DFT results

When BaCaAuTe3 [Cmcm, No. 63] is calculated with r2SCAN+rVV10, the electrons per atom (filled shells, Ba 5p) is 6.0, the band centre from the Fermi level (filled shells, Ba 5p) is -13.06 eV, the electrons per atom (filled shells, Au 5d) is 9.7, the band centre from the Fermi level (filled shells, Au 5d) is -3.94 eV, the electrons per atom (filled shells, Te 5s) is 1.9 and the band centre from the Fermi level (filled shells, Te 5s) is -10.47 eV. We ran r2SCAN+rVV10 on PtBi2Te [Pnma] and found that its electrons per atom (filled shells, Pt 5d) is 9.1, its band centre from the Fermi level (filled shells, Pt 5d) is -3.42 eV, its electrons per atom (filled shells, Bi 6s) is 1.9, its band centre from the Fermi level (filled shells, Bi 6s) is -11.10 eV, its electrons per atom (filled shells, Bi 6p) is 2.9 and its band centre from the Fermi level (filled shells, Bi 6p) is -3.67 eV. We ran r2SCAN+rVV10 on C4H12CuN10O2 [P21/c, No. 14] and found that its electrons per atom (filled shells, Cu 3d) is 9.3, its band centre from the valence band top (filled shells, Cu 3d) is -2.28 eV, its electrons per atom (filled shells, C 2p) is 2.5, its band centre from the valence band top (filled shells, C 2p) is -6.29 eV, its electrons per atom (filled shells, O 2p) is 5.0 and its band centre from the valence band top (filled shells, O 2p) is -4.58 eV. We ran DFT (r2SCAN) on Sc3Hf2TaN6 [C2/m, No. 12] and found that its electrons per atom (filled shells, Sc 3d) is 1.6, its band centre from the Fermi level (filled shells, Sc 3d) is -4.22 eV, its electrons per atom (filled shells, Hf 5d) is 2.3, its band centre from the Fermi level (filled shells, Hf 5d) is -4.92 eV, its electrons per atom (filled shells, Ta 5d) is 3.2 and its band centre from the Fermi level (filled shells, Ta 5d) is -4.38 eV.